Calculated properties

DFT-r2SCAN gives a Hg atom occupying a Tl lattice site in Pd3TlH (space group Pm-3m) (1/7 substitution) (remark: doubtful: the average over energy may be far from the value at the Fermi level itself, and can even change the other way) a density of states within about 0.4 eV of the Fermi level of 0.240 states/eV per atom.

HISS predicts that Ru2NiCuAl2 (space group P4mm) has a density of states within about 0.4 eV of the Fermi level of 0.504 states/eV per atom.

DFT-HSE06 predicts that a Li atom occupying an Ag lattice site in MgTiAuAg (space group F-43m) (1/8 substitution) has a density of states within about 0.4 eV of the Fermi level of 0.451 states/eV per atom.

DFT-HSE06 gives the neutral Pt vacancy (4-fold site) in Ca2RhPt3Sn4 (space group P-4m2) (cell size N_atoms = 30) a density of states within about 0.4 eV of the Fermi level of 0.361 states/eV per atom.